* H in place of O at the 180° domain wall on (010) in polar orthorhombic (Pca21) HfO2, with the tetragonal pattern reversed and the polar layers in register, which is locally Pbca, charge +1, defect at (0.25, 0.75, 0.25) of the non-polar parent's cell, 3-fold O site, one defect per 53 Å² of wall, wall moving with oxygen crossing the cation plane: PBEsol on r2SCAN+rVV10 geometries (remark: not checked against measurements; uncorrected for its images' field, which can attract the wall) barrier for the wall to step through the defect (easier direction) 0.759 eV, barrier for the wall to step through the defect (harder direction) 0.844 eV, highest overall climb for the wall to pass the defect (easier direction) 0.951 eV, highest overall climb for the wall to pass the defect (harder direction) 0.952 eV